First-principles data

bond scission of adsorbed HCOO that gives HCO* and O* on molybdenum (111); optB88-vdW//rev-vdW-DF2 (remark: the same calculation in rev-vdW-DF2 missed its lab check); activation barrier from the adsorbed reactant: 0.74 eV